DFT results

Within r²SCAN, the rock-salt scandium phosphide (0 0 1) surface (No. 225) (thickness t = 13.3 Å) is found to have a workfunction of 4.46 eV.